## amorphous Ga-Zn-O with Ga:Zn = 1:5, Zn atom (bonded to 4 O at 1.89 to 2.03 Å), defect-free, melt-quenched sample 3
LAK on r²SCAN geometries results
remark: such values missed their lab check; a learned potential made the glass; the sign means little, as η is near 1
electric quadrupole interaction constant C_Q(⁶⁷Zn): 15.6 MHz

## amorphous Ga-Zn oxide (Ga:Zn = 1:1), Zn atom (bonded to 4 O at 1.94 to 2.06 Å), defect-free, quenched sample 5
LAK on r²SCAN geometries results
remark: such values missed their lab check; a learned potential made the glass; the sign means little, as η is near 1
electric quadrupole interaction constant C_Q(⁶⁷Zn): -18.6 MHz

## amorphous In-Zn-O with In:Zn = 5:1, Zn atom (bonded to 4 O at 1.89 to 2.15 Å), defect-free, melt-quenched sample 5
r²SCAN with semicore states results
remark: such values missed their lab check; a learned potential made the glass
electric quadrupole interaction constant C_Q(⁶⁷Zn): 24.2 MHz

## non-crystalline In–Ga–Zn oxide with [In]:[Ga]:[Zn] = 5:1:6, Zn atom (bonded to 4 O at 2.00 to 2.07 Å), defect-free, melt-quenched sample 5
LAK on r²SCAN geometries results
remark: such values missed their lab check; a learned potential made the glass
electric quadrupole interaction constant C_Q(⁶⁷Zn): 32.5 MHz

## amorphous Ga-Zn-O with Ga:Zn = 5:1, Zn atom (bonded to 4 O at 1.92 to 2.04 Å), defect-free, melt-quenched sample 7
r²SCAN with semicore states results
remark: such values missed their lab check; a learned potential made the glass
electric quadrupole interaction constant C_Q(⁶⁷Zn): -18.7 MHz

## amorphous In-Ga-Zn oxide (In:Ga:Zn = 2:1:3), Zn atom (bonded to 4 O; 3.77 Å from the defect) at an O vacancy (charge +2; the missing O was bonded to 2 In and 2 Zn; nearest metals In at 2.3 Å, In at 2.6 Å, Zn at 2.7 Å, Zn at 3.0 Å and Zn at 3.1 Å)
HSE06 on r²SCAN geometries results
remark: such values missed their lab check; a learned potential made the glass
electric quadrupole interaction constant C_Q(⁶⁷Zn): -15.2 MHz

## non-crystalline In–Ga–Zn oxide with [In]:[Ga]:[Zn] = 5:1:3, Zn atom (neighbours O at 1.87, 1.87 and 1.98 Å; nearest metal In at 3.12 Å; 2.34 Å from the defect) at an O vacancy (charge +2; the missing O was bonded to 1 In and 3 Zn; nearest metals Zn at 2.2 Å, In at 2.2 Å, Zn at 2.3 Å, Zn at 2.3 Å and In at 2.8 Å)
LAK on r²SCAN geometries results
remark: such values missed their lab check; a learned potential made the glass
electric quadrupole interaction constant C_Q(⁶⁷Zn): 50.2 MHz
quadrupolar asymmetry: 0.55

## non-crystalline In–Ga–Zn oxide with [In]:[Ga]:[Zn] = 1:3:2, Zn atom (bonded to 4 O; 2.59 Å from the defect) at interstitial H (charge +1; as a hydroxyl; nearest metals Zn at 2.4 Å, In at 2.5 Å, Zn at 2.6 Å, Ga at 2.8 Å and Zn at 3.5 Å)
r²SCAN results
remark: such values missed their lab check; a learned potential made the glass
electric quadrupole interaction constant C_Q(⁶⁷Zn): -27.8 MHz
quadrupolar asymmetry: 0.65

## amorphous In-Zn oxide (In:Zn = 1:2), Zn atom (bonded to 4 O; 3.32 Å from the defect) at interstitial H (charge -1; as a hydroxyl; nearest metals Zn at 2.7 Å, In at 2.7 Å, Zn at 2.8 Å, Zn at 3.1 Å and Zn at 3.1 Å)
LAK on r²SCAN geometries results
remark: such values missed their lab check; a learned potential made the glass; it may ionize in a larger cell; metals trap two of the electrons, and in HSE06 such forms are almost never as stable as charge +1; includes a lasting rearrangement of the glass; the sign means little, as η is near 1
electric quadrupole interaction constant C_Q(⁶⁷Zn): -10.6 MHz

## non-crystalline In–Ga–Zn oxide with [In]:[Ga]:[Zn] = 2:1:2, Zn atom (bonded to 4 O at 1.94 to 2.08 Å), defect-free, melt-quenched sample 7
LAK on r²SCAN geometries results
remark: such values missed their lab check; a learned potential made the glass
electric quadrupole interaction constant C_Q(⁶⁷Zn): -25.8 MHz

## amorphous In-Zn-O with In:Zn = 2:1, Zn atom (bonded to 4 O; 3.91 Å from the defect) at an O vacancy holding one H (charge +1; as H on metal; the missing O was bonded to 3 In; nearest metals In at 2.0 Å, In at 2.3 Å, In at 3.4 Å, In at 3.6 Å and In at 3.8 Å)
LAK on r²SCAN geometries results
remark: such values missed their lab check; a learned potential made the glass
electric quadrupole interaction constant C_Q(⁶⁷Zn): 23.4 MHz

## non-crystalline In–Ga–Zn oxide with [In]:[Ga]:[Zn] = 4:1:1, Zn atom (bonded to 4 O at 1.90 to 2.06 Å), defect-free, melt-quenched sample 5
r²SCAN with semicore states results
remark: such values missed their lab check; a learned potential made the glass
electric quadrupole interaction constant C_Q(⁶⁷Zn): -23.1 MHz

## amorphous In-Zn-O with In:Zn = 1:3, Zn atom (bonded to 5 O; 3.62 Å from the defect) at an O vacancy (charge +2; the missing O was bonded to 1 In and 3 Zn; nearest metals Zn at 2.3 Å, In at 2.3 Å, Zn at 2.6 Å, Zn at 2.7 Å and Zn at 2.7 Å)
LAK on r²SCAN geometries results
remark: such values missed their lab check; a learned potential made the glass; the sign means little, as η is near 1
electric quadrupole interaction constant C_Q(⁶⁷Zn): 20.6 MHz

## amorphous Ga-Zn oxide (Ga:Zn = 2:1), Zn atom (bonded to 4 O; 3.38 Å from the defect) at an O vacancy holding one H (charge +1; as H on metal; the missing O was bonded to 3 Ga; nearest metals Ga at 1.7 Å, Ga at 2.1 Å, Ga at 3.0 Å, Ga at 3.0 Å and Zn at 3.1 Å)
LAK on r²SCAN geometries results
remark: such values missed their lab check; a learned potential made the glass
electric quadrupole interaction constant C_Q(⁶⁷Zn): 23.4 MHz

## amorphous Ga-Zn oxide (Ga:Zn = 1:2), Zn atom (bonded to 4 O; 3.91 Å from the defect) at interstitial H (charge +1; as a hydroxyl; nearest metals Ga at 2.4 Å, Zn at 2.4 Å, Zn at 2.5 Å, Zn at 2.9 Å and Zn at 3.0 Å)
r²SCAN results
remark: such values missed their lab check; a learned potential made the glass; includes a lasting rearrangement of the glass
electric quadrupole interaction constant C_Q(⁶⁷Zn): 28.4 MHz
quadrupolar asymmetry: 0.57

## amorphous In-Zn-O with In:Zn = 1:5, Zn atom (bonded to 4 O; 3.71 Å from the defect) at interstitial H (charge -1; as H on metal; nearest metals Zn at 1.7 Å, Zn at 1.8 Å, Zn at 2.2 Å, Zn at 2.7 Å and Zn at 2.7 Å)
LAK on r²SCAN geometries results
remark: such values missed their lab check; a learned potential made the glass; usually not the lowest form at this charge
electric quadrupole interaction constant C_Q(⁶⁷Zn): 17.1 MHz